* AB-type thermal ALD process for Ir on Ir(111) (A = [Ir(chd)(EtCp)], B = NH$_{3}$), doses: 10 Pa for 2 s then 100 Pa for 10 s, with 5 s purges, chd: 1,3-cyclohexadiene: a mean-field microkinetic model on r2SCAN+rVV10//rev-vdW-DF2 (worse than guessing on published processes) (remark: this model missed its lab check; the model has no sink for the precursor's carbon, so any that stays limits growth; no sign that the precursor is stable) highest temperature of the ALD window, scanned from 50 to 400 °C 400 °C